Simulation summary

Q: What does r2SCAN give for rhombohedral ZnBPO in R3m, rhombohedral?
A: The calculated bandgap energy is 0.33 eV.